* orthorhombic thallium copper zirconium selenide TlCuZrSe3(110) [Cmcm, No. 63], 11.0-Å-thick slab: r2SCAN CBM depth below vacuum 4.17 eV
* rhombohedral KClF6(11-20) [R-3, No. 148], 7.5-Å-thick slab: TASK CBM depth below vacuum 4.72 eV
* orthorhombic TeO2(010) [Fdd2, No. 43], 10.6-Å-thick slab: HSE06 CBM depth below vacuum 2.16 eV
* ScBi3S6 [P21/m], (010) surface, 7.7 Å film: PBEsol CBM depth below vacuum 4.29 eV